Calculated properties

Compound & Symmetry & System & Method & Remark & Result \\
\hline
metal–ferroelectric–metal stack (P4mm PbTiO$_{3}$ (001) film, IrAl (001) electrodes with Ir termination, short-circuited) & - & 16 cation planes thick, ending in TiO2 below and PbO above, CsCl-type IrAl strained to fit the film, abrupt single-domain model & r2SCAN+rVV10 & not checked against measurements; the electrode is strained by up to 8.3%; carriers spilled into the film in r2SCAN+rVV10, so barriers and fields reflect a pinned band edge, not the interface & up-minus-down polarization difference in n-type SBH, averaged over both electrodes 0.57 eV; first-order estimate of the voltage applied to the top electrode for equal stability of both polarities 0.45 V \\
Ga$_{2}$O$_{3}$ in the amorphous phase & - & Ga atom (bonded to 4 O; to 5 O without the defect; 2.85 Å from the defect) at interstitial H (charge -1; as H on metal; nearest metals Ga at 1.6 Å, Ga at 1.9 Å, Ga at 2.8 Å, Ga at 2.9 Å and Ga at 2.9 Å) & HSE06 on r2SCAN geometries & such values missed their lab check; a learned potential made the glass; usually not the lowest form at this charge & NQCC C_Q for Ga-71 -21.2 MHz \\
InGaZnO$_{4}$ in a low-density amorphous state at 5.24 g/cm³ & - & O atom (bonded to 1 In and 2 Ga; 3.28 Å from the defect) at an O vacancy holding one H (charge +1; as H on metal; the missing O was bonded to 1 In, 1 Ga and 1 Zn; nearest metals In at 2.1 Å, Zn at 2.4 Å, Ga at 3.3 Å, In at 3.5 Å and Zn at 3.7 Å) & r²SCAN & such values missed their lab check; a learned potential made the glass; includes a lasting rearrangement of the glass & oxygen-17 quadrupolar coupling C_Q 6.05 MHz; quadrupolar asymmetry parameter η$_{Q}$ 0.28 \\
amorphous In-Ga-Zn oxide (In:Ga:Zn = 10:1:1) & - & O atom (of those within 4 Å) whose 1s level changes most at an O vacancy (charge +2) & LAK on r2SCAN geometries & such values missed their lab check; a learned potential made the glass; some sites aren't minima in HSE06; some sites include a lasting rearrangement of the glass & absolute value of C_Q(¹⁷O), averaged over 16 sites 2.98 MHz; minimum magnitude of the ¹⁷O quadrupolar coupling constant C_Q over 16 sites 1.36 MHz; largest absolute ¹⁷O quadrupole coupling constant C_Q among 16 sites 5.32 MHz; 1σ scatter of absolute ¹⁷O C_Q values over 16 sites 1.03 MHz; ¹⁷O C_Q magnitude (mean of the 3 sites with 3 In and 1 Zn neighbors) 2.67 MHz; size of the quadrupole coupling C_Q of ¹⁷O (mean over the 6 sites where it's bonded to 4 In) 2.45 MHz \\
SiO$_{2}$ glass & - & one triplet O2 molecule, diffusion bottleneck in a single cell, Si8O8 ring, centred 2.06 Å from the closest atom of the pristine glass, closest O···O contact 2.56 Å & PBE0-D3(BJ) on r2SCAN+rVV10 geometries & not checked against measurements; a learned potential made the glass; the search can miss sites where the gas takes an electron or reacts & permeation barrier (highest point on the lowest-barrier path through the glass, relative to the free gas) 0.76 eV; percolation barrier for diffusion through the glass, measured from the deepest site 1.02 eV \\
perovskite SrTiO3 with 3 Ba for Sr in 4 formula units & - & lowest arrangement found, (110) film clamped to the lattice of SrRuO3, space group Pmm2 & LDA & not checked against measurements; for one orientation of the dopants & energy cost of straining the stress-free cell 30.7 meV per formula unit; average biaxial stress (+ tensile, − compressive) -5.9 GPa; biaxial misfit strain (+ tensile, − compressive) -1.54 % \\
shorted BaTiO$_{3}$-based FeCAP (P4mm phase, (001) orientation) with Pt(001) electrodes & - & 17 cation planes thick, ending in TiO2, at -1% biaxial strain, fcc Pt strained to fit the film, abrupt single-domain model, planes counted from the interface that the polarization points away from & r2SCAN+rVV10 & not checked against measurements & mean cation Bader charge q$_{Bader}$ in cation plane 13 2.29 e; mean cation Bader charge q$_{Bader}$ in cation plane 14 1.56 e; mean cation Bader charge q$_{Bader}$ in cation plane 15 2.28 e; mean cation Bader charge q$_{Bader}$ in cation plane 16 1.56 e; mean cation Bader charge q$_{Bader}$ in cation plane 17 2.12 e \\
held-flat layered hexagonal Al$_{0.83}$Sc$_{0.17}$N with 12.5% O substituting on the anion sublattice and 4.17% charge-compensating vacancies on the cation sublattice & - & zero stress, one Al$_{38}$Sc$_{8}$N$_{42}$O$_{6}$ special quasirandom structure (SQS) & r2SCAN+rVV10 & - & effective coordination number of O 3.4; d$_{mean}$(O), bond length 1.923 Å \\
o-HfO$_{2}$ & Pca2$_{1}$, orthorhombic & C substitutional on O paired with an O vacancy defect, ground-state configuration along the migration path & HSE06 & a rival form or path lies close; not checked against measurements & lowest eigenvalue of the elastic dipole tensor in charge state -2, with the Fermi level at the VBM (positive for lattice expansion) 4.4 eV; median eigenvalue of P$_{ij}$ for q = -2 and E$_{F}$ = E$_{v}$ (positive = lattice expansion) 7.4 eV; largest principal value of the elastic dipole tensor in charge state -2 with the Fermi level at the VBM (positive for lattice expansion) 13.6 eV \\
bulk LaF3 & P-3c1 & etch reaction LaF3(s) + 3 CH3COOH(g) → La(CH3COO)3(g) + 3 HF(g) & HSE06-D3(BJ)//r2SCAN+rVV10 & only r2SCAN+rVV10 has a lab check's verdict & net reaction energy per atom removed 4.04 eV \\
Al$_{3}$Zr & I4/mmm, tetragonal & Si substitutional on Al, Al(4d) site in the D0_23 phase & LAK + defect scattering theory & not checked against measurements & orientationally averaged specific residual resistivity (dilute limit) 2.32 μΩ cm per at.% \\
short-circuited ZrB$_{2}$(0001)/Hf$_{0.5}$Zr$_{0.5}$O$_{2}$(001)/ZrB$_{2}$(0001) capacitor with a polar Pca2_1 film and B-terminated electrodes & - & monodomain ordered-alloy ferroelectric 8 cation layers thick, AlB$_{2}$-type ZrB$_{2}$ constrained to its in-plane lattice, abrupt interfaces, polarization with respect to Fm-3m fluorite & r2SCAN+rVV10 & the same calculation in HSE06 missed its lab check & electron Schottky barrier height with polarization pointing away from the interface 1.97 eV; electron barrier Φ$_{e}$ at the interface with positive bound polarization charge 2.36 eV; p-type SBH (polarization away from the interface) 2.68 eV; hole Schottky barrier height with polarization pointing toward the interface 2.29 eV \\
MoP & P$\bar{6}$m2, hexagonal & isolated [0001] wire in vacuum, 0.96 nm in diameter,, 16 atoms/cell, cell formula Mo$_{8}$P$_{8}$, 300 K, I ∥ wire axis & PBEsol on rescaled r2SCAN geometries & not checked against measurements; functionals differ widely on its moments & ballistic Landauer conductance at μ − E$_{F}$ = -0.2 eV 6.95 G₀; ballistic Landauer conductance at μ − E$_{F}$ = -0.1 eV 5.55 G₀; ballistic Landauer conductance at μ − E$_{F}$ = +0.1 eV 4.25 G₀; ballistic Landauer conductance at μ − E$_{F}$ = +0.2 eV 5.91 G₀ \\
alpha-Al2O3 & R-3c & P on O's site, charge 0, spin 1/2, about C2 symmetry, nucleus: O with 4 Al at 1.87 to 1.98 Å, 2.76 Å from the atom with the most spin, mean of 2 alike & PBEsol on HSE06 geometries & - & Fermi contact hyperfine coupling a$_{iso}$ of ¹⁷O -40.7 MHz; A$_{dip}$(¹⁷O) (A∥ = A$_{iso}$ + 2A_dip) -9.46 MHz; ¹⁷O nuclear quadrupole coupling e²Qq/h 1.93 MHz; spin-up minus spin-down electron count in the atom's Voronoi cell 0.069 electrons \\
pristine RuAl(110) surface & - & removal of one surface atom as Ru(g), 1.00 nm² surface cell & rev-vdW-DF2//r2SCAN+rVV10 & not checked against measurements; an upper bound; r2SCAN+rVV10's magnetism here may be an artefact & energy of removal at the most favourable site found, using surface ligands where any are needed 7.73 eV \\
Ni$_{2}$Si & Pnma, orthorhombic & - & PBEsol on rescaled r2SCAN geometries & - & Fermi-level density of states D(E$_{F}$) of the bulk crystal 0.523 states/(eV atom) \\